Simulation summary

PdGaF₇ (palladium gallium fluoride) (Imma) was studied in r²SCAN+rVV10, where its mean atomic volume equals 13 A^3/atom.
Within rev-vdW-DF2, Sn₃P₂ (tin phosphide) (R3̄m) is found to have a mass density of 5.77 g cm⁻³, an energy above the convex hull of competing phases of 8 meV atom⁻¹ and an electronic density of states at the Fermi level N(EF) of 0.28 per eV per atom.
SrNi₂C₂ (strontium nickel carbide) (Pm) was studied in r²SCAN, where its max. atomic moment equals 0.84 μB and its abs(P(EF)) equals 66 %.
FeGeVO₅ (C2/c) was studied in r²SCAN+U, where its compression modulus equals 149 GPa.
In the lab, BiOF (zavaritskite, P4/nmm) shows a density of 9 g/cm³ (measured specific gravity). Within r²SCAN, BiOF (P4₁22) is found to have a mass density of 6.72 g cm⁻³ and an energy above the convex hull of competing phases of 116 meV atom⁻¹.
MoCoSi (Cmcm) was studied in r²SCAN, where its E_f equals -0.4 eV per atom.
The (130) facet of Zr₃O (zirconium oxide) (Cmmm) was studied in r²SCAN, where its E_vac − EF equals 4.2 eV.
Within r²SCAN, antiperovskite La₃AlN is found to have a mean atomic volume of 27 A^3/atom.
Within r²SCAN, intermetallic Ru₂CuSn (P3) is found to have a mean atomic volume of 15 A^3/atom.
VNi8As2 (Immm) was studied in PBEsol, where its E_f equals -0.2 eV per atom.
Within r²SCAN+rVV10, CrNbRuSe₆ (chromium niobium ruthenium selenide) (P1̄) (remark: the magnetic order is undecided) is found to have a max. atomic moment of 2.67 μB, a saturation magnetic polarisation Js of 0.00 T, an abs(P(EF)) of 0.00 % and a lowest energy among non-FM spin configurations, referenced to FM of -3 meV per magnetic atom.
Within r²SCAN+U, Co2IrO4 (P-3m1) (remark: the magnetic order is undecided) is found to have a magnetic moment per atom of 0.0 μB per atom.
Within r²SCAN+rVV10, the (101) surface of As2Se3 (C2/m) is found to have a surface energy per unit area of 0.2 J/m2.
Within r²SCAN, the (001) facet of FeNi₂Ge₂As (Pnma) is found to have a surface energy per unit area of 1.4 J/m2.
ScFe (Pmc21) was studied in r²SCAN (remark: the magnetic order is undecided), where its magnetic moment per atom equals 0.8 μB per atom.
Within r²SCAN+U, MnScThO₅ (manganese scandium thorium oxide) (C2/m) is found to have a magnetic moment per atom of 0.0 μB per atom.
Within r²SCAN, the (0001) surface of Zr3N (P-31m) is found to have an E_vac − EF of 4.4 eV.
Within r²SCAN, Ti2ON2 (C2/c) is found to have a calculated band-gap energy of 1.3 eV.
Within r²SCAN+rVV10, BPTeSe3 (P1) is found to have a mean atomic volume of 28 A^3/atom.
Within r²SCAN, SrSc₂TiS₆ (strontium scandium titanium sulfide) (P2₁2₁2₁) is found to have a mean atomic volume of 22 A^3/atom.
Within r²SCAN+rVV10, MnNb7Se14 (P-6) is found to have a calculated band-gap energy of 0.0 eV.
Gd₂Ni₂O₅ (gadolinium nickel oxide) (Cmcm) was studied in r²SCAN+U, where its saturation magnetic polarisation Js equals 0.00 T and its lowest energy among non-FM spin configurations, referenced to FM equals -11 meV per magnetic atom.
NdTiTe₃ (neodymium titanium telluride) (P2₁/m) was studied in r²SCAN+rVV10 (remark: 4f levels left out), where its calculated band-gap energy equals 0.0 eV.
Hf2Al5Ge (P-4m2) was studied in r²SCAN, where its G-modulus equals 96.5 GPa and its modulus of elasticity in tension equals 226 GPa.
Na₃Cd₄SbS₈ (P4̄3m) (start: HSE06) was studied in G₀W₀@HSE06, where its smallest direct quasiparticle gap from G0W0 on top of HSE06 equals 2.25 eV and its G0W0 offset of the lowest direct gap above the band gap (HSE06 starting point) equals 0.00 eV.
TiW7 (P4/mmm) was studied in r²SCAN, where its magnetic moment per atom equals 0.0 μB per atom.
Bi₅Fe₇O₁₈ (bismuth iron oxide) (C2) was studied in r²SCAN, where its E(lowest collinear) − E(noncollinear) equals 7.0 meV per magnetic atom, its frozen-geometry noncollinear (NCL) energy gain equals 7.2 meV per magnetic atom, its E(lowest coplanar or collinear) − E(noncoplanar) equals 0.0 meV per magnetic atom, its energy lowering from the trial's own spin structure to the most stable one found, whether collinear or non-collinear equals 16.2 meV per magnetic atom, its ∠(Si, Sj) for the closest spins that are neither parallel nor antiparallel equals 5 deg and its net magnetisation per magnetic atom with non-collinear spins allowed equals 0.45 μB.
Within r²SCAN, Co₂RhSi (cobalt rhodium silicide) (F4̄3m) is found to have a mean atomic volume of 12 A^3/atom.
ZnVN₂ (zinc vanadium nitride) (I4̄2d) was studied in r²SCAN, where its E_f equals -0.7 eV per atom.
The (110) facet of Th₁₄Hf₇TiO₄₄ (thorium hafnium titanium oxide) (P1) was studied in r²SCAN, where its surface energy per unit area equals 1.5 J/m2.
CuTiS₂ (copper titanium sulfide) (P6₃/mmc) was studied in r²SCAN+rVV10, where its mean atomic volume equals 15 A^3/atom.
intermetallic NiPdCu₂ (P4/mmm) (double counting: fixed, bands: pbesol, kelvin: 600) was studied in PBEsol+DMFT at 600 K with a fixed double counting, where its magnetic-ion contribution to the states at the poorer edge of the DMFT gap (0 if there is no gap or a wide band sets it) equals 0.00 %.